Calculated properties

Q: What does DFT-r2SCAN give for Ti6VCrMn8 in I4/mmm?
A: The transverse elastic wave velocity in the polycrystal is 3.562 km s⁻¹ and the Debye characteristic temperature from elastic data is 511.4 K.

Q: What does PET-OMat-S (machine-learned potential) give for TaNb2WMo4 in P2/m?
A: The transverse elastic wave velocity in the polycrystal is 2.594 km s⁻¹ and the Debye characteristic temperature from elastic data is 339.8 K.

Q: What does PET-OMat-S (machine-learned potential) give for Yb2Pd5Pt in I4/mmm?
A: The transverse elastic wave velocity in the polycrystal is 2.133 km s⁻¹ and the Debye characteristic temperature from elastic data is 276.0 K.

Task: estimate the SevenNet-0 (machine-learned potential) result for Ba2MnCrP4O14 in P1.
Answer: transverse elastic wave velocity in the polycrystal 2.259 km s⁻¹ and Debye characteristic temperature from elastic data 312.9 K

Q: What does DFT-PBEsol give for Cs2PbZn2S4 in C2/m?
A: The transverse elastic wave velocity in the polycrystal is 1.900 km s⁻¹ and the Debye characteristic temperature from elastic data is 210.1 K.

Q: What does PET-MAD-S 1.6+D3(BJ) (machine-learned potential) give for BeZnCuGaS4 in I-4?
A: The transverse elastic wave velocity in the polycrystal is 3.179 km s⁻¹ and the Debye characteristic temperature from elastic data is 407.9 K.

Task: estimate the PET-OMat-S (machine-learned potential) result for Lu3NiGa2InGe2 in Amm2.
Answer: transverse elastic wave velocity in the polycrystal 1.944 km s⁻¹ and Debye characteristic temperature from elastic data 240.4 K

Q: What does PET-OMat-S+D3(BJ) (machine-learned potential) give for Ga2Te2Se in Cc?
A: The transverse elastic wave velocity in the polycrystal is 1.865 km s⁻¹ and the Debye characteristic temperature from elastic data is 200.4 K.

Task: estimate the PET-MAD-S 1.6 (machine-learned potential) result for Li4Sr4Bi3Sb in I4mm.
Answer: transverse elastic wave velocity in the polycrystal 2.188 km s⁻¹ and Debye characteristic temperature from elastic data 233.5 K

Q: What does PET-OMat-S (machine-learned potential) give for Ti4Ta3CrN6 in C2/m?
A: The transverse elastic wave velocity in the polycrystal is 3.934 km s⁻¹ and the Debye characteristic temperature from elastic data is 583.6 K.

Task: estimate the MACE-MPA-0 (machine-learned potential) result for Ba3Sr2CaO6 in C2.
Answer: transverse elastic wave velocity in the polycrystal 2.635 km s⁻¹ and Debye characteristic temperature from elastic data 326.4 K

Q: What does DFT-HSE06 give for Sc6Bi2SbSe3 in C2/m?
A: The transverse elastic wave velocity in the polycrystal is 2.722 km s⁻¹ and the Debye characteristic temperature from elastic data is 315.9 K.